HSE06 + SOC gives p-type conduction in monoclinic CaV<sub>2</sub>O<sub>2</sub>F<sub>8</sub> (C2/m, No. 12) a Seebeck coefficient α for a doping density of 1e+18/cm³ at 900 K of 852 uV/K, a Seebeck coefficient α for a doping density of 1e+19/cm³ at 900 K of 654 uV/K, a Seebeck coefficient α for a doping density of 1e+20/cm³ at 900 K of 456 uV/K and a Seebeck coefficient α for a doping density of 1e+21/cm³ at 900 K of 258 uV/K.
r2SCAN + SOC gives p-type conduction in hexagonal NdCdGa (P-62m, No. 189) (remark: The undoped crystal's own electrons and holes change the coefficient by 10 μV/K or more up to 10²⁰ per cm³ at 300 K, up to 10²¹ at 600 K and up to 10²¹ at 900 K, and the second set's often at heavier doping and lower temperature too. Those values, of which some even have their sign reversed, hang on the overlap, and on giving electrons and holes the same relaxation time. r2SCAN can close a real gap. In the DFT code and without spin-orbit coupling, HSE06 gives these bands no gap) a Seebeck coefficient α for a doping density of 1e+18/cm³ at 900 K of -24 uV/K, a Seebeck coefficient α for a doping density of 1e+19/cm³ at 900 K of -23 uV/K, a Seebeck coefficient α for a doping density of 1e+20/cm³ at 900 K of -18 uV/K and a Seebeck coefficient α for a doping density of 1e+21/cm³ at 900 K of 41 uV/K.
HSE06 + SOC gives p-type conduction in rhombohedral Zn<sub>3</sub>Al<sub>2</sub>Te<sub>6</sub> (R3, No. 146) a Seebeck coefficient α for a doping density of 1e+18/cm³ at 900 K of 646 uV/K, a Seebeck coefficient α for a doping density of 1e+19/cm³ at 900 K of 448 uV/K, a Seebeck coefficient α for a doping density of 1e+20/cm³ at 900 K of 253 uV/K and a Seebeck coefficient α for a doping density of 1e+21/cm³ at 900 K of 88 uV/K.
HSE06 + SOC gives CB electrons in orthorhombic CsAlCl<sub>4</sub> (Pnma, No. 62) a Seebeck coefficient α for a doping density of 1e+18/cm³ at 900 K of -526 uV/K, a Seebeck coefficient α for a doping density of 1e+19/cm³ at 900 K of -330 uV/K and a Seebeck coefficient α for a doping density of 1e+20/cm³ at 900 K of -150 uV/K.
r2SCAN + SOC predicts that electrons in LaZn2PN4 (I-42m) has a Seebeck coefficient α for a doping density of 1e+18/cm³ at 900 K of -502 uV/K, a Seebeck coefficient α for a doping density of 1e+19/cm³ at 900 K of -307 uV/K and a Seebeck coefficient α for a doping density of 1e+20/cm³ at 900 K of -135 uV/K.
HSE06 + SOC gives CB electrons in tetragonal Ca<sub>3</sub>Al<sub>2</sub>O<sub>6</sub> (I4/mmm, No. 139) a Seebeck coefficient α for a doping density of 1e+18/cm³ at 900 K of -636 uV/K, a Seebeck coefficient α for a doping density of 1e+19/cm³ at 900 K of -439 uV/K, a Seebeck coefficient α for a doping density of 1e+20/cm³ at 900 K of -255 uV/K and a Seebeck coefficient α for a doping density of 1e+21/cm³ at 900 K of -107 uV/K.
r2SCAN + SOC gives p-type conduction in triclinic ordered Ga<sub>1.5</sub>Al<sub>0.5</sub>O<sub>3</sub> (P-1, No. 2) a Seebeck coefficient α for a doping density of 1e+18/cm³ at 900 K of 838 uV/K, a Seebeck coefficient α for a doping density of 1e+19/cm³ at 900 K of 639 uV/K, a Seebeck coefficient α for a doping density of 1e+20/cm³ at 900 K of 441 uV/K and a Seebeck coefficient α for a doping density of 1e+21/cm³ at 900 K of 242 uV/K.
r2SCAN + SOC predicts that p-type conduction in tetragonal Tb<sub>2</sub>O<sub>2</sub>Te (I4/mmm, No. 139) has a Seebeck coefficient α for a doping density of 1e+18/cm³ at 900 K of 743 uV/K, a Seebeck coefficient α for a doping density of 1e+19/cm³ at 900 K of 546 uV/K, a Seebeck coefficient α for a doping density of 1e+20/cm³ at 900 K of 348 uV/K and a Seebeck coefficient α for a doping density of 1e+21/cm³ at 900 K of 156 uV/K.
r2SCAN + SOC gives CB electrons in monoclinic Mg<sub>2</sub>Ge<sub>2</sub>As<sub>3</sub>P (C2, No. 5) a Seebeck coefficient α for a doping density of 1e+18/cm³ at 900 K of -715 uV/K, a Seebeck coefficient α for a doping density of 1e+19/cm³ at 900 K of -518 uV/K, a Seebeck coefficient α for a doping density of 1e+20/cm³ at 900 K of -326 uV/K and a Seebeck coefficient α for a doping density of 1e+21/cm³ at 900 K of -154 uV/K.
HSE06 + SOC predicts that p-type conduction in orthorhombic CuSi<sub>2</sub>P<sub>3</sub> (Imm2, No. 44) has a Seebeck coefficient α for a doping density of 1e+18/cm³ at 900 K of -41 uV/K, a Seebeck coefficient α for a doping density of 1e+19/cm³ at 900 K of 30 uV/K, a Seebeck coefficient α for a doping density of 1e+20/cm³ at 900 K of 201 uV/K and a Seebeck coefficient α for a doping density of 1e+21/cm³ at 900 K of 60 uV/K.
r2SCAN + SOC gives p-type conduction in rhombohedral KSmTe<sub>2</sub> (R-3m, No. 166) a Seebeck coefficient α for a doping density of 1e+18/cm³ at 900 K of 566 uV/K, a Seebeck coefficient α for a doping density of 1e+19/cm³ at 900 K of 373 uV/K, a Seebeck coefficient α for a doping density of 1e+20/cm³ at 900 K of 193 uV/K and a Seebeck coefficient α for a doping density of 1e+21/cm³ at 900 K of 76 uV/K.
HSE06 + SOC gives CB electrons in cubic Cs<sub>3</sub>(NH<sub>3</sub>)<sub>4</sub>F<sub>3</sub> (I-43d, No. 220) a Seebeck coefficient α for a doping density of 1e+18/cm³ at 900 K of -531 uV/K, a Seebeck coefficient α for a doping density of 1e+19/cm³ at 900 K of -334 uV/K and a Seebeck coefficient α for a doping density of 1e+20/cm³ at 900 K of -153 uV/K.
HSE06 + SOC gives holes in Ba3W2O9 (R-3m) a Seebeck coefficient α for a doping density of 1e+18/cm³ at 900 K of 866 uV/K, a Seebeck coefficient α for a doping density of 1e+19/cm³ at 900 K of 668 uV/K, a Seebeck coefficient α for a doping density of 1e+20/cm³ at 900 K of 469 uV/K and a Seebeck coefficient α for a doping density of 1e+21/cm³ at 900 K of 271 uV/K.
r2SCAN + SOC gives p-type conduction in orthorhombic ordered Mg<sub>0.75</sub>Hg<sub>0.25</sub>O (Cmmm, No. 65) (remark: The undoped crystal's own electrons and holes change the coefficient by 10 μV/K or more up to 10¹⁸ per cm³ at 900 K, and the second set's often at heavier doping and lower temperature too. Those values hang on the gap, and on giving electrons and holes the same relaxation time. r2SCAN usually makes a gap too narrow. HSE06 gives these bands a gap of 2.09 eV) a Seebeck coefficient α for a doping density of 1e+18/cm³ at 900 K of 732 uV/K, a Seebeck coefficient α for a doping density of 1e+19/cm³ at 900 K of 553 uV/K, a Seebeck coefficient α for a doping density of 1e+20/cm³ at 900 K of 356 uV/K and a Seebeck coefficient α for a doping density of 1e+21/cm³ at 900 K of 174 uV/K.
HSE06 + SOC gives holes in double perovskite LiBa2ReO6 (Fm-3m) a Seebeck coefficient α for a doping density of 1e+18/cm³ at 900 K of 872 uV/K, a Seebeck coefficient α for a doping density of 1e+19/cm³ at 900 K of 674 uV/K, a Seebeck coefficient α for a doping density of 1e+20/cm³ at 900 K of 476 uV/K and a Seebeck coefficient α for a doping density of 1e+21/cm³ at 900 K of 277 uV/K.
HSE06 + SOC predicts that p-type conduction in monoclinic RbH<sub>2</sub>PO<sub>4</sub> (P2<sub>1</sub>/m, No. 11) (remark: The holes are so heavy that they may hop rather than move in bands, which the calculation assumes) has a Seebeck coefficient α for a doping density of 1e+18/cm³ at 900 K of 804 uV/K, a Seebeck coefficient α for a doping density of 1e+19/cm³ at 900 K of 606 uV/K, a Seebeck coefficient α for a doping density of 1e+20/cm³ at 900 K of 408 uV/K and a Seebeck coefficient α for a doping density of 1e+21/cm³ at 900 K of 209 uV/K.
HSE06 + SOC predicts that electrons in YAg3P2S8 (C2/c) has a Seebeck coefficient α for a doping density of 1e+18/cm³ at 900 K of -700 uV/K, a Seebeck coefficient α for a doping density of 1e+19/cm³ at 900 K of -502 uV/K, a Seebeck coefficient α for a doping density of 1e+20/cm³ at 900 K of -305 uV/K and a Seebeck coefficient α for a doping density of 1e+21/cm³ at 900 K of -114 uV/K.
HSE06 + SOC predicts that p-type conduction in trigonal Sr<sub>3</sub>Se<sub>2</sub>S (P-3m1, No. 164) has a Seebeck coefficient α for a doping density of 1e+18/cm³ at 900 K of 654 uV/K, a Seebeck coefficient α for a doping density of 1e+19/cm³ at 900 K of 456 uV/K, a Seebeck coefficient α for a doping density of 1e+20/cm³ at 900 K of 264 uV/K and a Seebeck coefficient α for a doping density of 1e+21/cm³ at 900 K of 109 uV/K.
HSE06 + SOC predicts that p-type conduction in tetragonal Sr<sub>3</sub>BN<sub>3</sub> (P4/mmm, No. 123) has a Seebeck coefficient α for a doping density of 1e+18/cm³ at 900 K of 684 uV/K, a Seebeck coefficient α for a doping density of 1e+19/cm³ at 900 K of 488 uV/K, a Seebeck coefficient α for a doping density of 1e+20/cm³ at 900 K of 292 uV/K and a Seebeck coefficient α for a doping density of 1e+21/cm³ at 900 K of 106 uV/K.
HSE06 + SOC gives CB electrons in hexagonal Sr<sub>4</sub>Ta<sub>2</sub>O<sub>9</sub> (P6<sub>3</sub>/m, No. 176) a Seebeck coefficient α for a doping density of 1e+18/cm³ at 900 K of -644 uV/K, a Seebeck coefficient α for a doping density of 1e+19/cm³ at 900 K of -447 uV/K, a Seebeck coefficient α for a doping density of 1e+20/cm³ at 900 K of -256 uV/K and a Seebeck coefficient α for a doping density of 1e+21/cm³ at 900 K of -100 uV/K.
r2SCAN + SOC gives CB electrons in orthorhombic Sr<sub>4</sub>HfTi<sub>3</sub>O<sub>12</sub> (Cmmm, No. 65) a Seebeck coefficient α for a doping density of 1e+18/cm³ at 900 K of -645 uV/K, a Seebeck coefficient α for a doping density of 1e+19/cm³ at 900 K of -447 uV/K, a Seebeck coefficient α for a doping density of 1e+20/cm³ at 900 K of -253 uV/K and a Seebeck coefficient α for a doping density of 1e+21/cm³ at 900 K of -114 uV/K.
r2SCAN + SOC gives holes in PtSe4 (P21/c) (remark: The undoped crystal's own electrons and holes change the coefficient by 10 μV/K or more up to 10²¹ per cm³ at 300 K, up to 10²¹ at 600 K and up to 10²¹ at 900 K, and the second set's often at heavier doping and lower temperature too. Those values, of which some even have their sign reversed, hang on the overlap, and on giving electrons and holes the same relaxation time. r2SCAN can close a real gap. HSE06 gives these bands no gap) a Seebeck coefficient α for a doping density of 1e+18/cm³ at 900 K of -13 uV/K, a Seebeck coefficient α for a doping density of 1e+19/cm³ at 900 K of -12 uV/K, a Seebeck coefficient α for a doping density of 1e+20/cm³ at 900 K of -10 uV/K and a Seebeck coefficient α for a doping density of 1e+21/cm³ at 900 K of 19 uV/K.
r2SCAN + SOC gives CB electrons in CuAu-ordered CuAlSe<sub>2</sub> (P-4m2, No. 115) a Seebeck coefficient α for a doping density of 1e+18/cm³ at 900 K of -462 uV/K, a Seebeck coefficient α for a doping density of 1e+19/cm³ at 900 K of -270 uV/K and a Seebeck coefficient α for a doping density of 1e+20/cm³ at 900 K of -127 uV/K.
r2SCAN + SOC gives CB electrons in elpasolite K<sub>2</sub>NaScF<sub>6</sub> (remark: The electrons are so heavy that they may hop rather than move in bands, which the calculation assumes) a Seebeck coefficient α for a doping density of 1e+18/cm³ at 900 K of -943 uV/K, a Seebeck coefficient α for a doping density of 1e+19/cm³ at 900 K of -745 uV/K, a Seebeck coefficient α for a doping density of 1e+20/cm³ at 900 K of -547 uV/K and a Seebeck coefficient α for a doping density of 1e+21/cm³ at 900 K of -348 uV/K.
r2SCAN + SOC predicts that p-type conduction in monoclinic MgMo<sub>2</sub>O<sub>7</sub> (P2<sub>1</sub>, No. 4) (remark: The holes are so heavy that they may hop rather than move in bands, which the calculation assumes) has a Seebeck coefficient α for a doping density of 1e+18/cm³ at 900 K of 883 uV/K, a Seebeck coefficient α for a doping density of 1e+19/cm³ at 900 K of 685 uV/K, a Seebeck coefficient α for a doping density of 1e+20/cm³ at 900 K of 487 uV/K and a Seebeck coefficient α for a doping density of 1e+21/cm³ at 900 K of 288 uV/K.
r2SCAN + SOC predicts that p-type conduction in monoclinic AgGe<sub>2</sub>As<sub>3</sub> (Cc, No. 9) (remark: The undoped crystal's own electrons and holes change the coefficient by 10 μV/K or more up to 10²⁰ per cm³ at 300 K, up to 10²⁰ at 600 K and up to 10²¹ at 900 K, and the second set's often at heavier doping and lower temperature too. Those values, of which some even have their sign reversed, hang on the overlap, and on giving electrons and holes the same relaxation time. r2SCAN can close a real gap. HSE06 gives these bands no gap) has a Seebeck coefficient α for a doping density of 1e+18/cm³ at 900 K of -12 uV/K, a Seebeck coefficient α for a doping density of 1e+19/cm³ at 900 K of -10 uV/K, a Seebeck coefficient α for a doping density of 1e+20/cm³ at 900 K of 8 uV/K and a Seebeck coefficient α for a doping density of 1e+21/cm³ at 900 K of 53 uV/K.
HSE06 + SOC gives CB electrons in tetragonal Al<sub>2</sub>BiSb (I-42d, No. 122) a Seebeck coefficient α for a doping density of 1e+18/cm³ at 900 K of -580 uV/K, a Seebeck coefficient α for a doping density of 1e+19/cm³ at 900 K of -403 uV/K, a Seebeck coefficient α for a doping density of 1e+20/cm³ at 900 K of -245 uV/K and a Seebeck coefficient α for a doping density of 1e+21/cm³ at 900 K of -109 uV/K.
r2SCAN + SOC predicts that p-type conduction in orthorhombic CH<sub>4</sub>N<sub>3</sub>Rb (Pnma, No. 62) has a Seebeck coefficient α for a doping density of 1e+18/cm³ at 900 K of 755 uV/K, a Seebeck coefficient α for a doping density of 1e+19/cm³ at 900 K of 556 uV/K, a Seebeck coefficient α for a doping density of 1e+20/cm³ at 900 K of 359 uV/K and a Seebeck coefficient α for a doping density of 1e+21/cm³ at 900 K of 165 uV/K.
HSE06 + SOC gives holes in BaSrCaSeO6 (F-43m) a Seebeck coefficient α for a doping density of 1e+18/cm³ at 900 K of 853 uV/K, a Seebeck coefficient α for a doping density of 1e+19/cm³ at 900 K of 654 uV/K, a Seebeck coefficient α for a doping density of 1e+20/cm³ at 900 K of 456 uV/K and a Seebeck coefficient α for a doping density of 1e+21/cm³ at 900 K of 258 uV/K.
r2SCAN + SOC gives CB electrons in cubic Ba<sub>2</sub>LaAuO<sub>6</sub> (Fm-3m, No. 225) a Seebeck coefficient α for a doping density of 1e+18/cm³ at 900 K of -722 uV/K, a Seebeck coefficient α for a doping density of 1e+19/cm³ at 900 K of -523 uV/K, a Seebeck coefficient α for a doping density of 1e+20/cm³ at 900 K of -325 uV/K and a Seebeck coefficient α for a doping density of 1e+21/cm³ at 900 K of -131 uV/K.
HSE06 + SOC gives p-type conduction in orthorhombic SbSeI (Pnma, No. 62) a Seebeck coefficient α for a doping density of 1e+18/cm³ at 900 K of 786 uV/K, a Seebeck coefficient α for a doping density of 1e+19/cm³ at 900 K of 588 uV/K, a Seebeck coefficient α for a doping density of 1e+20/cm³ at 900 K of 390 uV/K and a Seebeck coefficient α for a doping density of 1e+21/cm³ at 900 K of 194 uV/K.
r2SCAN + SOC predicts that CB electrons in monoclinic BaSi(PO<sub>4</sub>)<sub>2</sub> (C2/m, No. 12) has a Seebeck coefficient α for a doping density of 1e+18/cm³ at 900 K of -558 uV/K, a Seebeck coefficient α for a doping density of 1e+19/cm³ at 900 K of -361 uV/K, a Seebeck coefficient α for a doping density of 1e+20/cm³ at 900 K of -176 uV/K and a Seebeck coefficient α for a doping density of 1e+21/cm³ at 900 K of -61 uV/K.